Computed values

Within DFT (PBEsol), MgPt2Al in I4/mmm is found to have a formation energy of -0.92 eV per atom. The (100) surface of ScZr2Ni2 in P4/mbm (3.6 Å film) was studied in DFT (r2SCAN), where its density of states within about 0.2 eV of the Fermi level equals 1.137 states/eV per atom. a (112̄0)-oriented ScYCSe surface in R3m, #160 (film 5.4 angstroms in thickness) was studied in HISS, where its ionization potential equals 4.03 eV. a (100)-oriented PtV₂Si₂ surface in P4/mbm, #127 (film 6.2 angstroms in thickness) was studied in DFT (r2SCAN), where its surface energy equals 2.26 J/m².